{"formula": "GeC", "sg": "P63/mmc", "case": "-3.6% uniaxial strain along [0001]", "xc": "rev-vdW-DF2", "remark": "without LO-TO splitting", "highest optical phonon frequency at Γ [cm^-1]": 843}
{"formula": "CrCo8", "sg": "I4/mmm", "xc": "PET-OMat-S (machine-learned potential)", "remark": "without LO-TO splitting", "highest optical phonon frequency at Γ [cm^-1]": 239}
{"formula": "Sc3CoPb3Ge2", "sg": "P-62m", "xc": "PET-OMat-S (machine-learned potential)", "remark": "without LO-TO splitting", "highest optical phonon frequency at Γ [cm^-1]": 204}
{"formula": "TiWV₂C₄", "sg": "#12", "xc": "PET-OMat-S (machine-learned potential)", "remark": "without LO-TO splitting", "highest optical phonon frequency at Γ [cm^-1]": 710}
{"formula": "C3H9In", "sg": "P42/n", "xc": "rVV10", "remark": "without LO-TO splitting", "highest optical phonon frequency at Γ [cm^-1]": 3078}
{"formula": "Fe4Ni5Pt", "sg": "Amm2", "xc": "PET-OMat-S (machine-learned potential)", "remark": "without LO-TO splitting", "highest optical phonon frequency at Γ [cm^-1]": 278}
{"formula": "In2Al3P5", "sg": "R3m", "xc": "SevenNet-l3i5+D3(BJ) (machine-learned potential)", "remark": "without LO-TO splitting", "highest optical phonon frequency at Γ [cm^-1]": 425}
{"formula": "AgAl₃Bi₂Se₂", "sg": "#115", "xc": "PET-OMat-S (machine-learned potential)", "remark": "without LO-TO splitting", "highest optical phonon frequency at Γ [cm^-1]": 315}
{"formula": "ZrPt2Si2", "sg": "I4/mmm", "xc": "SevenNet-l3i5 (machine-learned potential)", "remark": "without LO-TO splitting", "highest optical phonon frequency at Γ [cm^-1]": 509}
{"formula": "C₂₆H₁₆", "sg": "#2", "case": "P = 0.5 GPa", "xc": "rVV10", "remark": "without LO-TO splitting", "highest optical phonon frequency at Γ [cm^-1]": 3114}
{"formula": "Ti3Fe4In", "sg": "P4/mmm", "xc": "SevenNet-l3i5 (machine-learned potential)", "remark": "without LO-TO splitting", "highest optical phonon frequency at Γ [cm^-1]": 318}
{"formula": "Ba₃Ta₂CrO₉", "sg": "#164", "xc": "GGA-PBEsol", "remark": "without LO-TO splitting", "highest optical phonon frequency at Γ [cm^-1]": 722}
{"formula": "LiTiPb₂O₆", "sg": "#146", "xc": "SevenNet-0 (machine-learned potential)", "remark": "without LO-TO splitting", "highest optical phonon frequency at Γ [cm^-1]": 603}
{"formula": "B2 HfRu", "sg": "#221", "xc": "PET-MAD-S 1.6 (machine-learned potential)", "remark": "without LO-TO splitting", "highest optical phonon frequency at Γ [cm^-1]": 156}
{"formula": "CsAu", "sg": "Pm-3m", "xc": "GGA-PBEsol", "remark": "without LO-TO splitting", "highest optical phonon frequency at Γ [cm^-1]": 60}